Calculated properties

Formula, Symmetry, Case, Theory, Remark, Result
trigonal Hf3GeCN, "P-3m1, no. 164", "O_N defect, dopant: O, 25%", HSE06, -, electronic density of states near the Fermi level (within about 0.4 eV) 0.262 states/eV per atom
tetragonal PdBaP, "I41md, no. 109", "(110) slab, film 12.4 angstroms in thickness", rev-vdW-DF2, doubtful: it includes the strain energy of another functional's geometry, surface energy per unit area 0.8 J m⁻²
tetragonal ZrSc3, "P4/mmm, no. 123", "(110) slab, film 4.5 angstroms in thickness", r²SCAN, -, surface energy per unit area 1.2 J m⁻²
orthorhombic Co3AlMo2Ti6, "Cmmm, no. 65", -, optPBE-vdW, -, total magnetic moment per atom 0.1 μ_B/atom